Task: estimate the PBE+D3(BJ) result for Hf4SSe5Te2 in P3m1.
Answer: density 7.763 g/cm³, mean distance to the nearest neighbour 2.677 Å, lattice constant a 3.726 Å, lattice constant c 24.84 Å and mean distance from the Hf site to its 6 nearest neighbours 2.702 Å